DFT results

formula  symmetry  system  method  remark  result
polar orthorhombic (Pca21) HfO2 with Mg on 3.12% of the cation sites, compensating vacancies on 1.56% of the O sites and uncompensated vacancies on 1.56% of the O sites  -  stress-free, one quasi-random Hf31MgO62 cell  HSE06 on r2SCAN+rVV10 geometries  not checked against measurements  calculated band gap (counting any defect levels) 2.71 eV
ordered Hf0.5Zr0.5O2  Pc  (Si_{Hf} + F_{O}) complex, polar orthorhombic phase, Hf and Zr in alternate (001) planes, charge 0, spin 1/2, on the O site with 2 Hf and 1 Zr at a mean 2.11 Å, about C1 symmetry, nucleus: O with 1 Si at 1.72 Å, 2 Zr at 2.28 to 2.30 Å and 1 Hf at 2.34 Å, 1.72 Å from the atom with the most spin  HSE06  this charge is never the stable one  net p spin on the atom (in its PAW sphere) 0.035 electrons
N diffusion from a deeper to a shallower site at Al/Ir-terminated IrAl(110)  -  surface coverage of 5.9 N atoms per nm², 3 per supercell, most weakly adsorbed atom going from its most favorable site no deeper than 2.15 Å to its most favorable surface site, the rest left on the surface  r2SCAN+rVV10 + harmonic transition-state theory on rescaled rev-vdW-DF2 geometries and vibrations  not checked against measurements; the layer reconstructs the surface, and other reconstructions may be lower; a lower route may have been missed; the saddle leads to a state with another adatom moved  log10 of the rate constant in s⁻¹ (200 °C) 3.4; log10 of the rate constant in s⁻¹ (300 °C) 5.1; log10 of the rate constant in s⁻¹ (400 °C) 6.3
F-terminated Si0.5Ge0.5(100)-(2×1) surface with one F per dimer atom  -  etch step (*Ge)(*Si)(*SiF)GeF + F(g) → (*Ge)(*Si)GeF2 + *SiF• (F• breaking the Ge-Si dimer bond, from the Ge side), at a site where one Ge atom starts bonded to F at 1.74, Si at 2.40, Si at 2.47, Ge at 2.44 Å, 1.22 nm² cell  r2SCAN+rVV10  one random arrangement of the alloy  length of the new Ge-F bond in the product 1.74 Å
Ti2N  P42/mnm  anti-rutile-type structure, in tension along [100], other stresses relaxed  r2SCAN  -  distance between the Ti-N neighbours that the load stretches most (at 0% tensile strain) 2.072 Å; distance between the Ti-N neighbours that the load stretches most (at 1% tensile strain) 2.078 Å; distance between the Ti-N neighbours that the load stretches most (at 2.5% tensile strain) 2.092 Å; distance between the Ti-N neighbours that the load stretches most (at 5% tensile strain) 2.121 Å; distance between the Ti-N neighbours that the load stretches most (at 7.5% tensile strain) 2.155 Å; distance between the Ti-N neighbours that the load stretches most (at 10% tensile strain) 2.194 Å
RhAl (rhodium aluminide)  Pm-3m  Ca_{Rh} center, chemical potentials bounded by the elemental phases or spontaneous vacancy formation, competing compounds not considered  PBEsol on r2SCAN geometries  not checked against measurements; may not be converged with the cell's size  solution energy (Rh-rich, Ca from bulk Ca) 4.01 eV; solution energy (Al-rich, Ca from bulk Ca) 2.07 eV
Ga7AlAs8  F-43m  Si on Ga's site, an ordered alloy, on the 4a site with 4 As neighbours at a mean 2.46 Å, in the growth that favours it most, with chemical potentials relative to the elements of -0.16 eV for Si and -0.82 eV for Ga  r2SCAN with HSE06 band edges + a hydrogenic model with r2SCAN's band mass  not checked against measurements  formation energy with Fermi level at valence band top (charge 0) 1.08 eV
H interstitial in an amorphous In-Sn mixed oxide (In:Sn = 5:1 by moles of metal)  -  N = 155 atoms, sample 2  HISS  a learned potential made the glass; not checked against measurements  transition level below conduction band (+1/-1, between each charge's most stable site, counting only the hydride at -1) -0.91 eV; transition level below conduction band (+1/-1, between each charge's most stable site) -0.63 eV
bare, unpassivated (001) surface of the monoclinic polymorph of HfO2  -  surface Hf atom (bonded to 6 O, and to O of the adsorbate; 1.2 Å below the adsorbate-free surface's top heavy atom) beside intact adsorbed CoCp(CO)2, adsorbate coverage of 0.95 per nm²  HSE06 ΔSCF on r2SCAN+rVV10 geometries  its lab check passed, but had no case like this; the surface is metastable, as it has a lower form; its calibration, in a metal, may not carry over; a bond of the surface opens; less sure, as electrons probably drifted into a level that the hole pulls down; less sure for a transition metal in a compound  core-level Hf 4f7/2 binding energy (from the vacuum level of the adsorbate-free surface, calibrated to one measured line) 22.00 eV
Ta(CH3O)4(NH2)* dissociation into Ta(CH3O)4* + NH2* on the nitrogen-terminated (10-11) surface of ε-TaN  -  -  harmonic transition-state theory on r2SCAN+rVV10//rev-vdW-DF2  the same calculation in rev-vdW-DF2 missed its lab check on barriers  log10 of the backward rate constant in s⁻¹ (300 °C, per site at unit coverages) -4.4
amorphous In-Ga-Zn oxide (In:Ga:Zn = 2:1:3)  -  O atom (bonded to 4 Zn; 3.33 Å from the defect) at an O vacancy (charge +2; the missing O was bonded to 1 Ga and 3 Zn; nearest metals Zn at 2.3 Å, Zn at 2.4 Å, Zn at 2.6 Å, Ga at 3.0 Å and Zn at 3.4 Å)  LAK on r2SCAN geometries  such values missed their lab check; a learned potential made the glass  quadrupole coupling C_Q of ¹⁷O 3.89 MHz
β-phase Si3N4(0001) at coverages of 6.0 NH2 nm⁻² and 6.0 NH nm⁻²  -  reaction N-AlEt2* + N2H4 → N-AlEt(NHNH2)* + C2H6 (co-reactant's ligand exchange; following N-H* + AlEt3 → N-AlEt2* + C2H6; the grafted Al is bonded to one N and two NH2 of the surface), cell area 1.50 nm²  r2SCAN+rVV10  -  zero-point correction to the activation barrier (from the adsorbed state) -0.07 eV; zero-point correction to the transition-state energy (relative to the separated reactants) -0.06 eV; zero-point correction to the adsorption energy before reaction 0.02 eV; zero-point correction to the reaction energy (from the separated reactants to the separated products) 0.00 eV
α-AlF3 (01-12) surface with one additional AlF3 unit on it  -  reaction Al(tfac)* + 2 F* → AlF2(tfac)(g) (tfac = trifluoroacetylacetonate) at the added Al atom (originally bonded to 5 F), 1.92 nm² supercell  r2SCAN+rVV10  not checked against measurements; a state may be metastable  desorption energy of the etch product 3.03 eV
anatase titanium dioxide  I41/amd  (N_{O} + N_{O}) complex, charge -1, spin 1/2, about C1 symmetry, nucleus: Ti with 5 O at 1.92 to 2.00 Å and 1 N at 1.97 Å, 1.97 Å from the atom with the most spin  r2SCAN on HSE06 geometries  this charge is never the stable one; in a test radical the isotropic part was over 25% off the all-electron value  isotropic ⁴⁷Ti hyperfine coupling a 5.91 MHz; axial ⁴⁷Ti hyperfine coupling b (A∥ = a + 2b) 0.21 MHz
alpha-quartz germanium dioxide  P3121  (P_{Ge} + Al_{Ge}) complex, charge +1, spin 1/2, about C1 symmetry, nucleus: Ge with 4 O at 1.73 to 1.75 Å, 3.99 Å from the atom with the most spin  r2SCAN on HSE06 geometries  HSE06, which gave the structure, may spread the hole too far; the isotropic part lacks core polarization  isotropic ⁷³Ge hyperfine coupling a 5.55 MHz; axial ⁷³Ge hyperfine coupling b (A∥ = a + 2b) -0.09 MHz
interstitial H near the interface of amorphous Al2O3 on amorphous SiO2  -  2.6 Å into the amorphous Al2O3 from interface 1, bonded to 1 O at charge +1, bonded to 2 Al at charge -1, Fermi level at the VBM of amorphous Al2O3, against H2 molecules  HSE06  one site in one model; its depth differs with its charge; not checked against measurements  formation energy (charge -1) 4.11 eV